Computed values

chalcopyrite InLiTe2 was studied in DFT-PBEsol, where its shear modulus (Hill average) equals 10.33 GPa, its Young's modulus (Hill average) equals 27.37 GPa, its elastic constant C11 equals 33.36 GPa, its elastic constant C12 equals 19.94 GPa and its elastic constant C13 equals 22.85 GPa.
Within PW91, TiRu3Al2 (P-3m1) is found to have a volume of 13.9 Å³ per atom.
Within r2SCAN+D4, cubic Rb2Se is found to have a mean electron effective mass of 0.33 electron masses.
Within DFT-PBEsol, W5Nb3 (R32) is found to have a volume of 16.6 Å³ per atom.
CN2Nb2W (P3m1, no. 156) was studied in DFT-PBEsol (remark: doubtful), where its resistivity from phonons at 300 K (in the basal plane) equals 29.09 μΩ cm, its resistivity from phonons at 300 K (along c) equals 89.48 μΩ cm, its electron-phonon coupling constant λ equals 0.157 and its electrons' mean free path at 300 K equals 11.73 nm.
Within WC, CuIn2Rh (P4/mmm, no. 123) is found to have a density of states within about 0.2 eV of the Fermi level of 0.460 states/eV per atom and a mean Fermi velocity of 5.721 10⁵ m/s.
Within DFT-r2SCAN, N2TaV (Pmm2, no. 25) is found to have a density of states within about 0.2 eV of the Fermi level of 0.070 states/eV per atom.
Within DFT-PBEsol, AgAl3 (P4/mmm, no. 123) is found to have a volume of 16.3 Å³ per atom.
Within PET-OMAD-S (machine-learned potential), N4Nb2TaZr (P-6m2, no. 187) is found to have a formation energy of -1.48 eV per atom.
Within DFT-r2SCAN, Mg3N (P6_322, no. 182) is found to have a formation energy of -0.29 eV per atom.
Within DFT-PBEsol, antiperovskite CInTi3 is found to have a highest zone-centre vibration of the computed cell of 663.0 cm⁻¹, a Poisson's ratio (Hill average) of 0.240, a longitudinal speed of sound in a polycrystal of 6.959 km/s, a transverse speed of sound in a polycrystal of 4.067 km/s and an elastic Debye temperature of 547.0 K.
Within PET-OMAD-S (machine-learned potential), Al3As2Sb (I-4m2, no. 119) is found to have a volume of 24.9 Å³ per atom.